DFT results

tetragonal Bi2O9SrTa2, at 2 GPa; AM05; conduction-band effective mass: 0.40 m0
CaF2-type NiSi2; DFT-PBEsol; elastic constant C44: 75.62 GPa; Poisson's ratio (Hill): 0.352; vL (polycrystal): 6.839 km/s; isotropic aggregate VS: 3.272 km/s; θD^el: 465.3 K